DFT results

Formula; Space group; System; Method; Remark; Energy of formation [eV/atom]
Na2LiScF6; Fm-3m; -; PET-MAD-S 1.6 (machine-learned potential); -; -3.51
Sr5MgV3O12; P31m; -; PBE+U; -; -2.87
tetragonal CoFe₅MnPt; #123; -; SevenNet-0 (machine-learned potential); -; -0.11
tetragonal Hf₂Li; #139; -; LDA; -; 0.15
trigonal AlGa₅N₆; #156; -; r²SCAN; doubtful: it includes the strain energy of another functional's geometry; -0.81
monoclinic Al₂GaN₃; #8; ordering with Cm symmetry, 44% of pairs unlike; PBEsol+D3; doubtful: it includes the strain energy of another functional's geometry; -1.42
rhombohedral C₃GeSi₄; #160; -; rev-vdW-DF2; -; 0.03
tetragonal KLaO₆Sn₂; #121; -; PBEsol; -; -2.21